Simulation summary

RbNa2Sc3S6 (Cm) / GGA-PBEsol / volume: 21 Å³/atom
RhCd2 (P4/mmm) / LDA / density of states within about 0.4 eV of the Fermi level: 0.369 states/eV per atom
V3Mo2 (R-3m), -2.25% [0001] uniaxial strain, lateral dimensions fixed / PET-OMat-S (machine-learned potential) / lowest optical phonon at the zone centre (negative if imaginary): 204.4 cm⁻¹
1T-palladium disulfide (P-3m1) / r2SCAN+rVV10 / density of states within about 0.2 eV of the Fermi level: 0.274 states/eV per atom / mean Fermi velocity: 3.790 10⁵ m/s
ScTiRe4 (F-43m) / r2SCAN+rVV10 / calculated band gap: 0.0 eV
GaAl2PAs2 (I-4m2), +1% uniaxial strain along [001] / r²SCAN / lowest optical phonon at the zone centre (negative if imaginary): 91.34 cm⁻¹ / mean lattice thermal conductivity at 300 K: 35.80 W/(m K) / lattice thermal conductivity across the c axis at 300 K: 39.81 W/(m K) / mean lattice thermal conductivity at 300 K with a single isotope of each element: 36.36 W/(m K)
CuAg2Sn (C2/m) / r²SCAN / density of states within about 0.4 eV of the Fermi level: 0.296 states/eV per atom / highest zone-centre vibration of the computed cell: 174.5 cm⁻¹
ordered Mg0.2Zn0.8S0.8Se0.2 (R3m), under biaxial strain of +1% in the (0001) plane / r²SCAN / lattice constant a: 3.924 Å / lattice constant c: 47.44 Å / density: 3.883 g/cm³ / mean distance to the nearest neighbour: 2.364 Å / shortest distance from Zn to its first shell of neighbours: 2.336 Å / longest distance from Zn to its first shell of neighbours: 2.452 Å